Calculated properties

Calculations on a ScSb(100) (Fm-3m)/Co2Si(001) (Pnma) junction with r2SCAN+rVV10 yield a work of separation of 2.15 J/m², a shortest distance across of 2.46 Å and a contact potential of -0.510 eV.